First-principles data

compound	symmetry	case	theory	calculated band gap [eV]	measured
CrMnF5	C2/c, #15	-	TPSS	1.33	-
2H-CuAlO2	P63/mmc	+2.4% uniaxial strain along [11-20], other dimensions held	HSE06	3.42	-
Co2NiHf3	P-3m1, #164	-	PBEsol	0.00	-
chalcopyrite MgSiN2	I-42d	-1.2% biaxial strain in the (001) plane	LAK	4.44	unstrained MgSiN2 (Pna21): band gap 5.6 eV (X-ray emission and absorption)
CaGeH6	R-3	-	r²SCAN+D3(BJ)	1.02	-
Ge2H7N3O2	P-1, #2	-	DD-PBE0	6.28	-
InAuNiPd	Pmmm, #47	-	vdW-DF-cx	0.00	-
AlHfS2	R-3m, #166	lattice fixed to that of HfInS2	HSE06	0.00	-
LuYN2	P-3m1, #164	-	HSE06	0.99	-
C14H18Ag2Cl4N2	C2/m, #12	under biaxial strain of +1.5% in the (001) plane	rVV10	0.42	-
PbTiP2O8	C2/m	on the lattice of CaTiP2O8	Hartree-Fock	11.63	-
Sc2H2FBr3	P3m1	+4.5% shear strain between [11-20] and [0001]	M06-SX	4.42	-